Compound & Space group & Functional & Result \\
\hline
Ca1 Ga6 Ni4 & P-6m2, no. 187 & r2SCAN & bulk elastic modulus 118 GPa \\
Bi1 Ge11 Sc16 & P-4, no. 81 & r2SCAN & density 5.00 g/cm³; formation energy with respect to competing phases 22 meV atom⁻¹; E$_{coh}$ 4.81 eV/atom; electronic DOS g(E$_F$) 0.55 per eV per atom \\
Al2 Ga1 Li1 N4 Sr1 & P-1, no. 2 & r2SCAN & bulk elastic modulus 134 GPa \\
Ca1 Ge2 O5 & Pbam, no. 55 & r2SCAN & ΔH$_f$ -2.29 eV/atom \\